Calculated properties

compound, system, method, remark, fraction of the added charge held by layer 3 from the bottom with the stack doped to 1×10¹³ holes per cm², fraction of the added charge held by layer 4 from the bottom with the stack doped to 1×10¹³ holes per cm², fraction of the added charge held by layer 1 from the bottom with the stack doped to 0.3×10¹³ holes per cm², fraction of the added charge held by layer 2 from the bottom with the stack doped to 0.3×10¹³ holes per cm², fraction of the added charge held by layer 3 from the bottom with the stack doped to 0.3×10¹³ holes per cm², fraction of the added charge held by layer 4 from the bottom with the stack doped to 0.3×10¹³ holes per cm²
AbA-BcB-CaC-AbA stacked 4-layer WSe₂, "stacking listed bottom to top, anions in uppercase, symmetric dual-gate doping, electronic temperature 300 K, fixed atomic positions", LDA, not checked against measurements, 0.48, 0.22, 0.03, 0.24, 0.51, 0.22
4-layer stack of InSe in AbbA BccB AbbA BccB stacking, "stacking listed bottom to top, anions in uppercase, symmetric dual-gate doping, electronic temperature 300 K, fixed atomic positions", LDA, not checked against measurements, 0.34, 0.17, 0.16, 0.34, 0.35, 0.16
AbA-BcB-CaC-AbA stacked 4-layer MoSe₂, "stacking listed bottom to top, anions in uppercase, symmetric dual-gate doping, electronic temperature 300 K, fixed atomic positions", LDA, not checked against measurements, 0.49, 0.24, 0.02, 0.21, 0.52, 0.25
AbA-BcB-CaC-AbA stacked 4-layer WS₂, "stacking listed bottom to top, anions in uppercase, symmetric dual-gate doping, electronic temperature 300 K, fixed atomic positions", r2SCAN+rVV10, not checked against measurements, 0.43, 0.19, 0.06, 0.29, 0.46, 0.19